Calculated properties

Formula; Symmetry; Method; Volume [Å³/atom]
TaMoIr2; No. 139; DFT (r2SCAN); 15
Li3In(AsO4)2; No. 12; DFT (r2SCAN); 11
Na2Rh2SnO6; No. 12; DFT (r2SCAN); 12
In2Ta3Se6; P-6m2; r2SCAN+rVV10; 23
FePd13; C2/m; DFT (r2SCAN); 15
WCrAsO; P4/nmm; DFT (r2SCAN); 17
CoIn2Sn; No. 63; DFT (r2SCAN); 22
Fe2VAl; No. 225; DFT (r2SCAN); 11